Calculated properties

When Li2NaN3O6 (Imm2, No. 44) is calculated with LDA (remark: doubtful: it includes the strain energy of another functional's geometry), the mixing enthalpy with respect to Imm2 NaNO2 and Imm2 LiNO2 is 7.383 meV atom⁻¹.

We ran LDA on LiNa2N3O6 (Imm2, No. 44) (remark: doubtful: it includes the strain energy of another functional's geometry) and found that its mixing enthalpy with respect to Imm2 NaNO2 and Imm2 LiNO2 is 11.84 meV atom⁻¹.